DFT results

The reaction AlCl3(g) → AlCl2* + Cl* (dissociative adsorption; AlCl2 goes to the N atom and Cl to the Al atom) at two top atoms that face each other across a trough (bare Al and bare N) on adsorbate-free AlN(10$\bar{1}$0) (simulation box cross-sectional area: 1.23 nm2) was studied in r2SCAN+rVV10 (remark: charges from the smooth valence density), where its Bader charge Q$_B$ (reacting N, TS) equals -2.38 e and its Bader charge Q$_B$ (reacting Cl, TS) equals -0.84 e.
Within r2SCAN+rVV10, the etch step *W + *NH2 + HF(g) → *W-F + NH3(g) (HF turning NH2 into NH3; once the site has reacted with 2 HF) on bare tetragonal W2N(001), of the β-Mo2N type (1.46 nm² cell) (remark: the surface is metastable, as it has a lower form) is found to have a TS Bader partial charge on the reacting N atom of -1.34 e, a TS Bader partial charge on the reacting F atom of -0.76 e and a TS Bader partial charge on the reacting H atom of 0.66 e.